Relaxed structures from a DFT study of the gas-phase protolysis MoO(CH3O)3Cl + CH3OH → MoO(CH3O)4 + HCl

They can include metastable forms and fragments. Learned potentials proposed many of the starting structures.

A free molecule (4 C, 12 H, 1 Mo and 5 O atoms, singlet), relaxed in ωB97X-D3(BJ):
22
pbc="F F F"
Mo -0.595 0.674 -0.188
C 0.525 1.537 2.439
H -0.236 2.231 2.835
H 1.261 2.122 1.86
H 1.035 1.049 3.286
O -0.082 0.546 1.639
C -1.427 -1.973 0.779
H -1.019 -1.829 1.794
H -0.663 -2.476 0.158
H -2.324 -2.61 0.831
O -1.776 -0.724 0.232
C 2.312 0.971 -0.5
H 3.076 1.759 -0.592
H 2.502 0.39 0.421
H 2.378 0.291 -1.367
O 1.035 1.564 -0.466
C -0.902 -1.111 -2.557
H -1.337 -0.451 -3.327
H -1.726 -1.594 -2.006
H -0.296 -1.885 -3.056
O -0.071 -0.371 -1.688
O -1.67 1.89 -0.526

The reactants' complex (4 C, 1 Cl, 13 H, 1 Mo and 5 O atoms, singlet), relaxed in ωB97X-D3(BJ):
24
pbc="F F F"
Mo -0.352 -0.279 0.881
C -0.821 -2.391 -1.072
H 0.254 -2.449 -1.316
H -1.05 -3.145 -0.299
H -1.416 -2.6 -1.975
O -1.136 -1.096 -0.607
C -2.194 2.153 1.24
H -2.27 2.531 0.208
H -3.169 2.236 1.744
H -1.441 2.744 1.789
O -1.8 0.805 1.231
C 2.469 -1.217 0.938
H 2.899 -0.384 1.518
H 2.181 -2.023 1.637
H 3.223 -1.596 0.229
O 1.347 -0.767 0.21
Cl 0.91 1.403 2.087
O -0.456 -1.444 2.05
C 0.443 1.101 -2.095
H -0.418 0.61 -2.564
H 0.719 1.994 -2.678
H 1.287 0.395 -2.055
O 0.036 1.476 -0.776
H 0.757 1.941 -0.325
